Calculated properties

[revPBE] Ni₃Fe (C2/m), +1% biaxial strain in the (001) plane: density of states N(E) averaged over approximately EF ± 0.2 eV = 1.275 states/eV per atom, mean Fermi velocity ⟨vF⟩ = 2.470 10⁵ m/s, spin polarisation of the electronic states near the Fermi level = -74.30 %, largest local magnetic moment (spin contribution) = 2.873 μ_B, E_strain = 1.439 meV per atom, average in-plane stress (σxx + σyy)/2 (tensile > 0) = 2.322 GPa [lab value: unstrained Ni3Fe (Cu3Au type, Pm-3m): ordered moment = 2.99 μB (for Fe, ordered state)]
[GGA-PBEsol] NaBaBi (P-62m), +2.25% biaxial strain in the (0001) plane: E_strain = 4.790 meV per atom, average in-plane stress (σxx + σyy)/2 (tensile > 0) = 0.981 GPa
[GGA-PBEsol] fcc aluminum: density ρ = 2.770 g/cm³, avg. NN distance rNN = 2.839 Å, cell length a = 4.014 Å, average Al-site bond length (12 nearest neighbors) = 2.839 Å [lab value: density = 2707 kg/m³, or 2.707 g/cm³ (293 K, 99.5% pure), a = 4.05 Å (fcc, 298 K, X-ray diffraction)]
[GGA-PBEsol] InGa₅N₄As₂ (Cm), -3% uniaxial strain along [010]: cell length a = 13.10 Å, b-axis lattice constant = 3.392 Å, c-axis lattice parameter = 8.426 Å, density ρ = 6.161 g/cm³, avg. NN distance rNN = 2.049 Å, shortest Ga nearest-neighbour distance = 1.926 Å
[GGA-PBEsol] Ga₂AlSbAs₂ (I-4m2): GH = 36.82 GPa, VRH Young's modulus = 92.54 GPa, C11 = 121.0 GPa, C12 = 24.17 GPa, C13 = 46.23 GPa
[GGA-PBE] AgAsO3 (C2/c): cell length a = 11.46 Å, b-axis lattice constant = 11.08 Å, c-axis lattice parameter = 5.202 Å, density ρ = 4.833 g/cm³, avg. NN distance rNN = 1.809 Å, interaxial angle β in the conventional cell = 106.4 deg
[PBE+D3] CdBiO2Cl (P21/m), +0.5% uniaxial strain along [001]: CBM effective mass = 0.67 m₀
[GGA-PBE] W2S3Se, sheet, -2% biaxial strain in its plane: mh* (harmonic average over directions) = 0.461 m₀, E_strain = 13.52 meV per atom, mean normal membrane stress (tension positive) = -3.634 N/m